Au7 In2 Pd2 (space group C2/m) by r²SCAN -> volume 18.8 Å³ per atom
Mg2AgH5 (space group Cmcm) by PBE0-1/3 -> computed smallest direct gap 3.404 eV
Nb2CoIrNi8 (space group P-4m2), +1.6% uniaxial strain along [100] by optPBE-vdW -> magnetic moment 0.24 μB per atom
As2 Co1 O6 (space group P-31m) by GGA-PBEsol -> bulk modulus 170 GPa
FeSi2 (space group Cmce), +3% biaxial strain in the (100) plane, other dimensions held by PBEsol0 -> computed band gap 2.21 eV; vs experimental value: unstrained FeSi2 (Cmce): band gap = 0.88 eV (thermal gap extrapolated to 0 K, intrinsic resistivity)
Sc6CSb (space group R-3) by MACE-MPA-0 (machine-learned potential) (remark: doubtful) -> volume 21.4 Å³ per atom
C8H8OSe2 (space group P-1), at a pressure of 2 GPa by HSE06+D3 -> computed band gap 2.42 eV
C12H4F4Br2O2 (space group P-1) by rVV10 -> lowest optical phonon at the zone centre (negative if imaginary) 35.12 cm⁻¹
Fe1 Pd9 Ti2 (space group P4/mmm), shear strain of +3% between the [001] and [100] directions by HSE (remark: doubtful: the cell isn't fully relaxed) -> computed band gap 0.00 eV
Cl6 In2 Rb1 Ti1 (space group R3), +1.5% biaxial strain in (0001), no Poisson relaxation by GGA-PBEsol -> mean distance to the nearest neighbour 2.625 Å, shortest distance from In to its first shell of neighbours 3.046 Å, longest distance from In to its first shell of neighbours 3.239 Å
C6H2Br2N2O (space group P212121), at a pressure of 2 GPa by rVV10 (remark: without LO-TO splitting) -> highest zone-center phonon 3147 cm⁻¹
Mn1 Sn6 (space group Cmcm), at a pressure of 2 GPa by r²SCAN -> longest distance from Mn to its first shell of neighbours 3.290 Å, change in volume -3.583 %